Calculated properties

* CoH(PF3)4 adsorbed on Si-terminated CoSi2(111) precovered with 8.1 H per nm², 1.49 nm² cell: rev-vdW-DF2 (remark: this method missed its lab check on clean surfaces; the layer has a lower arrangement that the search missed) adsorption energy ΔE_ads (exothermic negative) -0.74 eV, coverage-induced change in adsorption energy from the clean surface (positive if weaker) -0.19 eV
* a single Fe adatom at an A step (with a square microfacet) of Rh(111): r2SCAN+rVV10 (remark: the slab's magnetism may be an artefact) E(step foot) − E(terrace) -0.988 eV
* bare W(110), O atom (in CO; bonded to C, and to 2 W of the surface) of reacted COS (split into CO (on W) and S (on W)), coverage 0.88 per nm²: PBEsol ΔSCF on r2SCAN+rVV10 geometries (remark: not checked against measurements; other products may be lower) O 1s binding energy shift relative to O bonded to C in gas-phase COS (work function of the adsorbate-free surface added) -3.61 eV
* α-quartz O2Si [P3221, trigonal], gallium–sodium complex (Ga_Si–Na_i), in its lowest form at each charge: DD-r2SCAN (remark: not checked against measurements) (0/+) charge transition level above the VBM 2.25 eV, dε(+1/0)/dP, referenced to the VBM 36 meV/GPa, pressure dependence of the (+1/0) level depth below E_C, d(E_C − E_T)/dP 93 meV/GPa
* clean (110) surface of tantalum, F atom (bonded to 3 Ta of the surface; one of 4 alike) of reacted hexafluorobutadiene (split into 4 × F (on Ta) and C4F2 (on Ta)), coverage 0.81 per nm²: RPBE ΔSCF on r2SCAN+rVV10 geometries (remark: not checked against measurements; other products may be lower) core-level F 1s binding-energy shift (relative to F bonded to C in gaseous C4F6, a weighted mean over 6 such atoms, after adding the adsorbate-free surface's work function) -4.38 eV
* the gas-phase dissociation GaMe2(SiCl3) → GaMe2 + SiCl3: CCSD(T)//ωB97X-D3(BJ) (remark: not checked against measurements) 0 K bond dissociation energy 3.18 eV
* OH-covered a-HfO2 (6.7 per nm²), recoil ejection of O from the surface, kick along the outward normal to the O atom, which has 3 O-Hf bonds to the surface and lies 3.17 Å below the highest atom, 1.19 nm² cell at 0 K, one trajectory after a recoil of 12.65 eV: r2SCAN molecular dynamics (remark: a learned potential made the glass) height gained by the oxygen atom after 4.44 fs 0.54 angstrom, height gained by the oxygen atom after 9.31 fs 1.07 angstrom, height gained by the oxygen atom after 14.03 fs 1.51 angstrom, height gained by the oxygen atom after 20.72 fs 2.04 angstrom, height gained by the oxygen atom after 28.37 fs 2.57 angstrom, height gained by the oxygen atom after 35.28 fs 3.01 angstrom
* diamond cubic Si [Fd-3m], As on Si's site next to As on Si's site, net spin 1 μB at charge +1 and 0 μB at charge 0: DD-r2SCAN (remark: it has rearranged away from the named sites; the pair isn't bound at some charges; one vibration describes it poorly; from an extrapolated curve; such barriers missed their lab check, and real ones can be far lower) classical h⁺ capture barrier (CCD curve crossing, q_initial = 0) 0.01 eV
* AlN(0001) with 0.75 F per top-layer Al atom, surface F atom (bonded to Al; 0.1 Å below the adsorbate-free surface's top heavy atom; F-Al 1.66 Å; one of 4 alike) beside intact adsorbed aniline, coverage 1.00 per nm²: r2SCAN on r2SCAN+rVV10 geometries (remark: the slab has an unscreened polarization field; a bond of the surface opens) Bader effective charge of fluorine in the ground state -0.85 e, F Bader charge (core-hole state, incl. hole charge) -0.01 e
* amorphous 1:3:6 indium-gallium-zinc oxide, O atom (bonded to 3 Ga; 3.06 Å from the defect) at an O vacancy (charge +2; the missing O was bonded to 1 Ga and 3 Zn; nearest metals Ga at 2.0 Å, Zn at 2.1 Å, Zn at 2.7 Å, Zn at 2.8 Å and Ga at 3.4 Å): r²SCAN (remark: not checked against measurements; a learned potential made the glass; without the cell's charged background, about 0.2 eV higher per unit of positive charge; with the core hole its sign may differ) initial-state O 1s core-level binding energy shift relative to the O average in the defect-free film 0.43 eV, defect-induced initial-state shift in the O 1s binding energy of the same atom -0.08 eV
* amorphous GeSe, reaction Ge-Ge + HCl → Ge-Cl + H-Ge of one molecule with one Ge-Ge bond, at one 2.58 Å bond picked for a low transition state, with the attacked Ge bonded to 3 Se and 1 Ge, and the leaving Ge to 1 Se and 2 Ge at angles of 93° and 97° to the bond, with the molecule beside it, before it reacts: r2SCAN+rVV10 (remark: a learned potential made the glass) Ge···Ge separation between the attacked centre and the departing atom 2.61 angstrom, distance of the molecule's chlorine atom from the attacked germanium atom 3.41 angstrom, distance between the Cl of the molecule and the transferred H 1.40 angstrom, distance between the leaving Ge and the transferred H 4.18 angstrom
* aqueous-phase scission of the Si-N linkage of the cluster Si(OH)2F-NHSiH3 (model for Si3N4) by HO2⁻, keeping the anion's O-O bond unbroken, 3 further explicit waters, etchant at 1 mol/L, associative path: DLPNO-CCSD(T)/CBS//B3LYP-D4 plus ωB97M-V/SMD solvation (remark: this method missed its lab check; ωB97M-V's Si-N barriers are far below those from measured etch rates) Δ‡G at 25 °C (greatest increase from the reactants or any preceding local minimum) 41.9 kJ mol⁻¹, log10 of the reaction rate per bond in 1/s from the Eyring equation at 25 °C with 1 M etchant 5.5
* sapphire (Al2O3), mercury-on-aluminum substitution, net spin 1 μB at charge +2 and 2 μB at charge +1: HSE06 (remark: such barriers missed their lab check, and real ones can be far lower) classical h⁺ capture barrier (CCD curve crossing, q_initial = +1) 0.10 eV, Marcus barrier for hole capture in charge state +1 0.11 eV
* clean Ge(001)-(2×1) surface, band of the symmetric As-H stretch of AsH2 bonded to Ge (one mode per cell) at the reacting site after the step AsH3(g) → AsH2* + H* (at the two atoms of one dimer (bare Ge and bare Ge)), 2.6 nm² cell: r2SCAN+rVV10 (remark: the product may have lower forms) mean bond length ⟨r⟩ of the stretching bonds 1.526 angstrom, longitudinal Cartesian force constant between the bonded atoms 16.4 eV/Å²
* m-phase Hf0.5Zr0.5O2 (P21/c) containing yttrium at 6.25% and phosphorus at 6.25% of all cations, stress-free, one quasi-random Hf14Zr14Y2P2O64 cell: HSE06 (remark: not checked against measurements) calculated band gap E_g (counting any defect levels) 5.41 eV
* clean (111) surface of iridium, band of the symmetric C-H stretch of CH2 bonded to C and Ir (mixed with the antisymmetric C-H stretch of CH3 bonded to C; one mode per cell) at the reacting site before the step ZnEt* → Zn* + Et* (earlier: ZnEt2 dissociates at its bond to Et), 1.0 nm² cell: rev-vdW-DF2 (remark: such values missed their lab check in r2SCAN+rVV10) vibrational frequency in the harmonic approximation 2922 cm^-1
* reaction Mo((CH3)3CN)2(N(CH3)2)2* → Mo(CH3C(CH2)(CH3)N)((CH3)3CN)(N(CH3)2)2* + H* on Si-terminated Mo5Si3(110): harmonic transition-state theory on optB88-vdW//rev-vdW-DF2 (remark: the same calculation in rev-vdW-DF2 missed its lab check on barriers; the barrier may be too low, as DFT didn't follow the whole path) decadic logarithm of the forward rate coefficient in s⁻¹ at 200 °C 1.3, decadic logarithm of the forward rate coefficient in s⁻¹ at 300 °C 3.2, decadic logarithm of the forward rate coefficient in s⁻¹ at 400 °C 4.6, log10 of the site-normalized backward rate constant in s⁻¹ at unit coverages, 300 °C 3.2, base-10 logarithm of the reactive sticking coefficient at 300 °C 0.0
* W(NtBu)2(NMe2)2 adsorbed on Si0.5Ge0.5(100), with OH on each dimer's Si and H on its Ge, on alternate sides of the row, coverage 0.41 per nm², intact: ωB97M-V//r2SCAN+rVV10 (remark: not checked against measurements; one random arrangement of the alloy) adsorbate binding energy E_b (more negative = stronger binding) -1.04 eV
* a-InGaO (In:Ga = 1:1), In atom (neighbours O at 2.06, 2.08, 2.15, 2.24, 2.40 and 2.56 Å; nearest metal Ga at 3.06 Å; 5.25 Å from the defect) at an O vacancy holding one H (charge 0; as H on metal; the missing O was bonded to 3 In and 1 Ga; nearest metals Ga at 2.1 Å, In at 2.5 Å, In at 2.7 Å, In at 3.2 Å and In at 3.2 Å): LAK on r2SCAN geometries (remark: not checked against measurements; a learned potential made the glass; the isotropic part lacks core polarization; this form is never the stable one in HSE06) A_iso(¹¹⁵In) 23.3 MHz, principal value of A(¹¹⁵In) with the smallest magnitude 19.6 MHz, intermediate-magnitude principal value of the ¹¹⁵In hyperfine tensor 20.1 MHz, ¹¹⁵In hyperfine interaction along the principal axis of strongest coupling 30.2 MHz
* monoclinic O2Zr [P21/c, monoclinic], nickel interstitial defect, charge +2, no free-carrier scattering, averaged over directions: PBEsol (partly with r2SCAN force constants) + T-matrix and Boltzmann transport (remark: the same calculation in r2SCAN missed its lab check on dopants that give free carriers; the defect's scattering is probably a little low; the host's anharmonic force constants fit less well than usual) critical defect concentration for a 10% drop in κ_L at room temperature 7.8e+19 cm^-3
* surface reaction Ru(dmbd)(CO)3* -> Ru(CO)3* + dmbd* over the (0001) facet of Ru precovered with 7.5 NH per nm², 1.59 nm² cell, dmbd: 2,3-dimethylbutadiene: r2SCAN+rVV10//rev-vdW-DF2 (remark: the same calculation in rev-vdW-DF2 missed its lab check on clean surfaces' barriers; the layer has a lower arrangement that the search missed; a lower path may have been missed; only an estimate, as no saddle converged) transition-state level on the energy profile, with the gas-phase reactant as zero -2.18 eV
* Zn2SiO4 glass, reaction Zn-O + CH3OH → Zn-OCH3 + H-O of one molecule with one Zn-O bond, at one 2.01 Å bond picked as typical, with the attacked Zn bonded to 4 O, and the leaving O to 1 Si and 3 Zn at angles of 95°, 123° and 135° to the bond, in the product: r2SCAN+rVV10 (remark: a learned potential made the glass; other bonds change too) distance of the departing oxygen atom from the attacked zinc atom 3.07 angstrom, distance of the molecule's oxygen atom from the attacked zinc atom 1.94 angstrom, distance between the O of the molecule and the transferred H 2.93 angstrom, distance between the leaving O and the transferred H 1.03 angstrom
* a-InGaO (In:Ga = 2:1), O atom (bonded to 2 In and 1 Ga; 3.09 Å from the defect) at an O vacancy (charge +2; the missing O was bonded to 3 Ga; nearest metals Ga at 2.2 Å, Ga at 2.5 Å, Ga at 2.6 Å, Ga at 2.8 Å and Ga at 3.1 Å): r²SCAN (remark: not checked against measurements; a learned potential made the glass; the structure isn't a minimum in HSE06; without the cell's charged background, about 0.2 eV higher per unit of positive charge; with the core hole its sign may differ) initial-state O 1s core-level binding energy shift relative to the O average in the defect-free film 0.54 eV, defect-induced initial-state shift in the O 1s binding energy of the same atom 0.17 eV
* SiGe:V (F-43m, [V] = 1.5×10²¹ cm⁻³, 6.25% of the Si sublattice), ordered alloy, periodic array of neutral dopants, at the undoped r2SCAN lattice, no spin-orbit coupling: TASK on r2SCAN geometries (remark: not checked against measurements) depth of E_F below the valence-band edge for rigid undoped-host bands with the same hole count 0.501 eV, DOS at the Fermi level in the rigid-band approximation (undoped host, same hole density) 5e+21 per eV per cm³
* monoclinic Ga2O3, nitrogen–sulfur complex (N_O–S_O), charge 0, spin 1/2, on the O site with 3 Ga at a mean 1.91 Å and the O site with 3 Ga at a mean 1.87 Å, about C1 symmetry, nucleus: N with 3 Ga at 1.86 to 1.94 Å, part of the defect and with the most spin: DD-PBE0 on HSE06 geometries (remark: this charge is never the stable one) isotropic hyperfine parameter A_iso of ¹⁴N 33.7 MHz, ¹⁴N dipolar HFCC A_dip (A∥ = A_iso + 2A_dip) 41.0 MHz, ¹⁴N quadrupole coupling constant e²qQ/h 4.18 MHz, net spin within the atom's Voronoi cell 0.874 electrons
* In-on-P substitution close to the interface of a pseudomorphic In0.5Ga0.5As layer on InP(001), 8.1 Å into the InP from interface 1, at a site bonded to 4 In, Fermi level at the VBM of In0.5Ga0.5As, against tetragonal In and black P: HISS (remark: one site in one model; not converged with the cell's size; a hybrid's energy for a metal is a doubtful reference; not checked against measurements) formation energy (q = +2) 3.04 eV
* surface reaction H2O* + F* ⟶ HF* + OH* on the Pt(111) slab: harmonic transition-state theory on rev-vdW-DF2 (remark: this method missed its lab check on barriers; a lower minimum than the products' lies just after the saddle; the saddle is mainly another motion than the bond's breaking) log10 of the site-normalized backward rate constant in s⁻¹ at unit coverages, 300 °C 12.4
* amorphous In-Ga oxide (In:Ga = 1:2), O atom (bonded to 1 In and 2 Ga; 3.28 Å from the defect) at an O vacancy holding one H (charge +1; as H on metal; the missing O was bonded to 1 In and 3 Ga; nearest metals Ga at 1.9 Å, Ga at 1.9 Å, Ga at 2.2 Å, In at 2.3 Å and Ga at 3.4 Å): r²SCAN (remark: such values missed their lab check; a learned potential made the glass) nuclear quadrupole coupling constant C_Q of ¹⁷O 5.28 MHz, quadrupole asymmetry parameter η 0.17
* NbP [I41md], free-standing 0.66 nm thick (112) film, 6 atomic layers, unlike faces with the top one Nb-terminated, with 3.4 H atoms/nm² adsorbed in an ordered layer on the top face: PBEsol on rescaled r2SCAN geometries Fermi-level DOS normalized per conductor atom 0.646 states/(eV atom)
* amorphous SnO2 containing an H_i defect, Fermi level at the conduction band minimum, against ½H2: HSE06 (relaxed in HSE06) (remark: a learned potential made the glass; the activation energy is too high, to judge by measurements on In-Ga-Zn oxides) sample-to-sample σ of the lowest-site formation energy plus long-range migration barrier, q = +1 0.14 eV
* N(ads) on Mo(110) carrying 1.7 preadsorbed ethylbenzene molecules per square nanometre, 1.75 nm² cell, PhEt: ethylbenzene: rev-vdW-DF2 (remark: the search may have missed a lower arrangement of the layer) shortest N-Mo distance (adsorbate N, surface Mo) 1.97 angstrom
* polar o-Hf0.5Zr0.5O2 with 6.25% of the cations replaced by Er and 1.56% of the O sites left vacant as compensation, clamped to the polar phase's (001) plane at 0% biaxial strain, in its own lowest orientation, one quasi-random Hf15Zr15Er2O63 cell: r2SCAN+rVV10 V/N_cation 33.83 Å^3, (σ_xx + σ_yy)/2 with z along the plane normal, tensile positive 0.0 GPa